Computed values

Al in Fm-3m, under a constant hydrostatic pressure of 8 GPa, in tension along [100], other stresses relaxed, stress and strain counted from the hydrostatic state; r2SCAN (remark: past the first instability in r2SCAN); true stress at 17.5% elongation: 17.4 GPa; true stress at 20% elongation: 18.9 GPa; true stress at 22.5% elongation: 20.3 GPa; true stress at 25% elongation: 21.4 GPa; true stress at 27.5% elongation: 22.2 GPa; true stress at 30% elongation: 22.8 GPa
MoSi2 in I4/mmm, C11b structure, in tension along [101], other stresses relaxed; RPBE (remark: past the first instability in r2SCAN); true stress at 12.5% elongation: 32.1 GPa; true stress at 15% elongation: 33.1 GPa; true stress at 17.5% elongation: 32.6 GPa; true stress at 20% elongation: 30.6 GPa
InSb in F-43m, in tension along [100], other stresses relaxed; RPBE; true stress at 15% elongation: 5.39 GPa; true stress at 17.5% elongation: 6.13 GPa; true stress at 20% elongation: 6.75 GPa; true stress at 22.5% elongation: 7.18 GPa; true stress at 25% elongation: 7.54 GPa; true stress at 27.5% elongation: 7.78 GPa
C in Fd-3m, under a constant hydrostatic pressure of 8 GPa, in tension along [100], other stresses relaxed, stress and strain counted from the hydrostatic state; r2SCAN; true stress at 1% elongation: 11.2 GPa; true stress at 2.5% elongation: 27.6 GPa; true stress at 5% elongation: 54.0 GPa; true stress at 7.5% elongation: 79.0 GPa; true stress at 10% elongation: 102.3 GPa; true stress at 12.5% elongation: 123.9 GPa
cubic InP in No. 216, under uniaxial tension along [100], all other stress components relaxed; PBEsol; true stress at 15% elongation: 10.5 GPa; true stress at 17.5% elongation: 12.3 GPa; true stress at 20% elongation: 13.9 GPa; true stress at 22.5% elongation: 15.4 GPa; true stress at 25% elongation: 16.5 GPa; true stress at 27.5% elongation: 17.3 GPa
Si3N4 in P63/m, β-Si3N4-type structure, in tension along [0001], other stresses relaxed; r2SCAN; true stress at 1% elongation: 5.20 GPa; true stress at 2.5% elongation: 12.5 GPa; true stress at 5% elongation: 23.3 GPa; true stress at 7.5% elongation: 32.6 GPa; true stress at 10% elongation: 40.4 GPa; true stress at 12.5% elongation: 46.7 GPa
cubic MgO in No. 225, under uniaxial tension along [100], all other stress components relaxed; r2SCAN (remark: past the first instability in r2SCAN); true stress at 12.5% elongation: 16.2 GPa; true stress at 15% elongation: 16.9 GPa; true stress at 17.5% elongation: 17.1 GPa; true stress at 20% elongation: 17.0 GPa; true stress at 22.5% elongation: 16.6 GPa
orthorhombic NiSi in No. 62, MnP structure with b < a < c, under uniaxial tensile stress in the [010] direction; PBEsol (remark: not well converged with the k-mesh, so an early peak may not be real); true stress at 15% elongation: 12.3 GPa; true stress at 16.4% elongation: 12.5 GPa; true stress at 17.5% elongation: 12.3 GPa; true stress at 18.8% elongation: 12.0 GPa; true stress at 20% elongation: 11.4 GPa
AlN in No. 186, ordered substitutional alloy with S occupying 1/8 of the N sites, wurtzite, charge-neutral Al$_8$N$_7$S supercell, space group P3m1, uniaxial tension along [0001], other stress components relaxed; PBEsol; true stress at 12.8% elongation: 29.6 GPa; true stress at 13.1% elongation: 29.6 GPa; true stress at 13.4% elongation: 28.7 GPa; true stress at 15% elongation: 21.1 GPa
trigonal Al$_3$Pd$_2$ in No. 164, D513 structure, in tension along [0001], other stresses relaxed; r2SCAN; true stress at 15% elongation: 16.7 GPa; true stress at 17.5% elongation: 16.9 GPa; true stress at 20% elongation: 16.8 GPa; true stress at 22.5% elongation: 15.7 GPa
GaN in No. 186, ordered substitutional alloy with Sc occupying 1/4 of the Ga sites, wurtzite phase, neutral Ga$_3$ScN$_4$ cell with P3m1 symmetry, Sc ordered in complete (0001) layers, under uniaxial tensile stress along [0001]; PBEsol; true stress at 1% elongation: 2.55 GPa; true stress at 2.5% elongation: 6.51 GPa; true stress at 5% elongation: 13.1 GPa; true stress at 7.5% elongation: 19.3 GPa; true stress at 10% elongation: 24.5 GPa; true stress at 12.5% elongation: 28.2 GPa
cubic Ir in No. 225, under uniaxial tension along [111], all other stress components relaxed; PBEsol (remark: past the first instability in r2SCAN); true stress at 10% elongation: 45.6 GPa; true stress at 12.5% elongation: 49.8 GPa; true stress at 15% elongation: 51.6 GPa; true stress at 17.5% elongation: 52.1 GPa; true stress at 20% elongation: 51.6 GPa; true stress at 22.5% elongation: 50.1 GPa